DFT results

| Formula | Space group | Case | Method | Remark | Result |
|---|---|---|---|---|---|
| GeSe2 | - | germanium-site bismuth (Bi_{Ge}) in a sheet, site fraction 1/12 | DFT (PBE) | - | a-axis length 3.661 Å; vertical distance between the top and bottom atoms 3.175 Å; average distance from the impurity site to the 6 nearest atoms 2.876 Å; relative variation of the area per atom 1.872 % |
| Cu3InO6Y2 | C2/m | - | DFT (PBEsol) | - | V/N 14.7 Å³ per atom |
| hexagonal La2O3 | P-3m1 | (0001) surface, film thickness 6.0 Å | DFT (PBE) | doubtful: it includes the strain energy of another functional's geometry | surface formation energy 0.61 J m-2 |
| vysotskite (PdS) | P4_2/m | sulfur-site arsenic (As_{S}), site fraction 1/16 | SCAN | doubtful: the moment doesn't fit the electron count, so bands are partly filled on this k-mesh | net spin magnetic moment per cell 0.630 μ_B; highest spin magnetic moment among all atomic sites 0.079 μ_B |
| MoSSe | P-3m1 | - | PBE+D3(BJ) | - | formation energy -0.83 eV/atom |
| NiAs-type NiTe | P6_3/mmc | (11-20) surface, film thickness 9.9 Å | PET-OMat-S (machine-learned potential) | - | surface formation energy 0.50 J m-2 |
| Ta3Al5 | P4/mmm | Ge substituting for Al (next to 6 Al and 6 Ta), 1 in 20 | PET-OMAD-S (machine-learned potential) | - | substitutional energy 0.47 eV |
| Pb2SSe | R-3m | - | SevenNet-0 (machine-learned potential) | - | V/N 28.6 Å³ per atom |